Calculated properties

| crystal | system | functional | remark | result |
|---|---|---|---|---|
| gaseous W(OMe) | name: methoxotungsten | CCSD(T)//ωB97X-D3(BJ) | not checked against measurements; a ground state's spin is unsure | vertical ionization potential 7.16 eV; adiabatic ionization energy 7.11 eV; vertical electron affinity EA_v 0.58 eV; adiabatic electron affinity EA_ad 0.80 eV |
| gaseous IrCp(cod) | name: (1,5-cyclooctadiene)(cyclopentadienyl)iridium | PBE0-D3(BJ)//ωB97X-D3(BJ) | not checked against measurements | vertical ionization potential 7.07 eV; adiabatic ionization energy 6.65 eV |
| gaseous WSCl3 | name: trichlorosulfidotungsten | CCSD(T)//ωB97X-D3(BJ) | not checked against measurements | vertical ionization potential 7.89 eV; adiabatic ionization energy 7.66 eV; vertical electron affinity EA_v 2.14 eV; adiabatic electron affinity EA_ad 2.48 eV; E(neutral) − E(anion) at the anion's equilibrium geometry 2.65 eV |
| gaseous Nb(NtBu)H3 | name: (tert-butylimido)trihydridoniobium | CCSD(T)//ωB97X-D3(BJ) | not checked against measurements | vertical ionization potential 10.03 eV; adiabatic ionization energy (rearranged cation) 7.78 eV; vertical electron affinity EA_v 0.51 eV; adiabatic electron affinity EA_ad 1.01 eV; E(neutral) − E(anion) at the anion's equilibrium geometry 1.31 eV |
| gaseous TaCl4(NEtMe) | name: tetrachloro(ethylmethylamido)tantalum | r2SCAN-D4//ωB97X-D3(BJ) | not checked against measurements | vertical ionization potential 9.24 eV; vertical electron affinity EA_v 1.48 eV; adiabatic electron affinity EA_ad 1.78 eV; E(neutral) − E(anion) at the anion's equilibrium geometry 2.14 eV |
| gaseous Ni(EtCp)H | name: (ethylcyclopentadienyl)hydridonickel | r2SCAN-D4//ωB97X-D3(BJ) | not checked against measurements | vertical ionization potential 7.71 eV; adiabatic ionization energy 7.32 eV; E(neutral) − E(anion) at the anion's equilibrium geometry 1.42 eV |
| gaseous AlMe(tBu) | name: (tert-butyl)(methyl)aluminium | CCSD(T)//ωB97X-D3(BJ) | not checked against measurements | vertical ionization potential 6.74 eV; vertical electron affinity EA_v 0.82 eV; adiabatic electron affinity EA_ad 1.13 eV; E(neutral) − E(anion) at the anion's equilibrium geometry 1.34 eV |
| gaseous BH(CO) | name: carbonylhydridoboron | PBE0-D3(BJ)//ωB97X-D3(BJ) | not checked against measurements | vertical ionization potential 9.65 eV; adiabatic ionization energy 9.40 eV; vertical electron affinity EA_v 0.95 eV; adiabatic electron affinity EA_ad 1.05 eV; E(neutral) − E(anion) at the anion's equilibrium geometry 1.14 eV |